Compound  Symmetry  Method  Result  lab value
ilmenite NaBiO₃  -  r2SCAN meta-GGA  D_calc 6.51 g/cm3; signed distance to the hull of all other phases (positive above) -18 meV/atom; atomization energy per atom 3.63 eV per atom  density = 6.5 g/cm³ (given as relative density)
trigonal NbNiP₂  P3̄m1  r2SCAN+rVV10  D_calc 6.35 g/cm3; atomization energy per atom 5.52 eV per atom; DOS at E_F 0.472 per eV per atom  NbNiP2 (orthorhombic, Pnma): density = 6.25 g/cm³ (directly measured density)
trigonal PdTaO₃(BO₃)  P3̄  r2SCAN meta-GGA  D_calc 6.39 g/cm3; signed distance to the hull of all other phases (positive above) 114 meV/atom; atomization energy per atom 5.91 eV per atom  -
triclinic Al₂NbVTe₆  P1̄  r2SCAN+rVV10  D_calc 5.56 g/cm3; signed distance to the hull of all other phases (positive above) 60 meV/atom; atomization energy per atom 3.92 eV per atom; DOS at E_F 0.30 per eV per atom  -
tetragonal NiPd₂Hg  P4/mmm  r2SCAN meta-GGA  D_calc 12.87 g/cm3; signed distance to the hull of all other phases (positive above) 85 meV/atom; atomization energy per atom 3.40 eV per atom; DOS at E_F 0.67 per eV per atom  -
rhombohedral Ca₃ScAlSb₄  R3c  r2SCAN+rVV10  D_calc 4.32 g/cm3; signed distance to the hull of all other phases (positive above) 59 meV/atom; atomization energy per atom 3.85 eV per atom  -
tetragonal LiCu₂AsO₄  I4̄2m  r2SCAN+U+rVV10  D_calc 5.01 g/cm3  -
Ni3RuSb3  Cmcm  r2SCAN+rVV10  D_calc 9.41 g/cm3; signed distance to the hull of all other phases (positive above) 120 meV/atom; atomization energy per atom 4.37 eV per atom; DOS at E_F 0.45 per eV per atom  -
Mn3Si  I4/mmm  r2SCAN meta-GGA  D_calc 6.66 g/cm3; atomization energy per atom 3.87 eV per atom; DOS at E_F 0.403 per eV per atom  Mn3Si (cubic, Fm-3m): density = 6.6 g/cm³ (theoretical density)
Mg3Fe13V8O32  C2/m  r2SCAN meta-GGA  D_calc 4.88 g/cm3; signed distance to the hull of all other phases (positive above) -8 meV/atom; atomization energy per atom 5.62 eV per atom  -
rhombohedral LaCr₃  R3̄m  r2SCAN meta-GGA  D_calc 5.88 g/cm3; signed distance to the hull of all other phases (positive above) 68 meV/atom; atomization energy per atom 3.53 eV per atom; DOS at E_F 0.44 per eV per atom  -
triclinic GeWTe₃  P1  r2SCAN+rVV10  D_calc 7.78 g/cm3; signed distance to the hull of all other phases (positive above) 28 meV/atom; atomization energy per atom 4.06 eV per atom; DOS at E_F 0.11 per eV per atom  -